Simulation summary

1. PbBiO2F in P21/m, neutral oxygen vacancy defect (Vac_O) (next to 3 Bi and 1 Pb), supercell of 30 atoms: hybrid DFT (HSE06) calculated widest gap near the Fermi level 1.752 eV, calculated gap between filled and empty levels 1.752 eV